Calculated properties

| formula | space group | case | functional | remark | result |
|---|---|---|---|---|---|
| O vacancy near the interface of HfO2/SiO2 on Si(001) | - | 0.3 Å into the Si from interface 1, the upper (001) face of Si against SiO2, total charge 0, reaction: among the atoms of Si-Si + HCl, a step that breaks Si-Si, Hf-Cl and O-H and forms Si-H, Si-Cl and Si-H | r²SCAN+rVV10 | one path at one site in one model; a more direct path may be much lower; an end point may not be fully relaxed; more than one step, with one saddle converged; not checked against measurements | forward barrier height 1.84 eV |
| isolated neutral Y–Xe diatomic system | - | lowest electronic state found, relative to the separate atoms | scalar-relativistic MP2 | not checked against measurements | energy relative to the separated atoms at R = 1.5 Å 49.33 eV; energy relative to the separated atoms at R = 1.6 Å 35.12 eV; energy relative to the separated atoms at R = 1.8 Å 18.00 eV; energy relative to the separated atoms at R = 2.2 Å 4.930 eV; energy relative to the separated atoms at R = 2.4 Å 2.532 eV; energy relative to the separated atoms at R = 2.6 Å 1.320 eV |
| CH2CHCHCHO* → CH2CHCHCO* + H* on Rh(111) | - | - | optB88-vdW//rev-vdW-DF2 | not checked against measurements | reaction energy E_rxn, non-interacting separate adsorbates -0.21 eV |
| NH2NH* dissociation to NHNH* + H* on the HfN(100) surface exposing both Hf and N | - | - | harmonic transition-state theory on optB88-vdW//rev-vdW-DF2 | the same calculation in rev-vdW-DF2 missed its lab check on barriers; the program warned about an electronic state | log10 of the forward rate constant in s⁻¹ at 200 °C 3.8; log10 of the forward rate constant in s⁻¹ at 300 °C 5.3; log10 of the forward rate constant in s⁻¹ at 400 °C 6.4; common logarithm of the rate constant of the back reaction in s⁻¹ per site, at 300 °C and unit coverages 0.2 |
| isolated neutral B–Ca diatomic system | - | lowest electronic state found, relative to the separate atoms | scalar-relativistic r²SCAN | not checked against measurements | energy relative to the separated atoms at R = 0.1 Å 7533.6 eV; energy relative to the separated atoms at R = 0.125 Å 5307.3 eV; energy relative to the separated atoms at R = 0.15 Å 3937.1 eV; energy relative to the separated atoms at R = 0.2 Å 2373.4 eV; energy relative to the separated atoms at R = 0.25 Å 1522.1 eV; energy relative to the separated atoms at R = 0.3 Å 1015.5 eV |
| Pb2ZrTiO6 | R3m | Zn on Zr's site, in the growth that favours it most, with chemical potentials relative to the elements of -2.18 eV for Zn and -9.04 eV for Zr | r²SCAN with HSE06 band edges | not checked against measurements | defect formation energy at the valence band maximum (q = -2) 3.36 eV; energy of defect formation with the Fermi level at the gap centre -0.52 eV |
| zinc blende Si0.5Ge0.5 | - | complex of a vacancy on the Si sublattice and a substitutional B impurity at the Ge site, an ordered alloy, net spin 2 μB at charge -1 and 1 μB at charge -2 | HSE06 hybrid DFT | the spin is unsure; the pair isn't bound at some charges | double acceptor level (−/2−) above E_v 0.86 eV; double acceptor level (−/2−) below E_c 0.23 eV |
| the gas-phase dissociation HCS → CS + H | - | - | CCSD(T)//ωB97X-D3(BJ) | not checked against measurements | energy required to break the bond at T = 0 K 2.11 eV |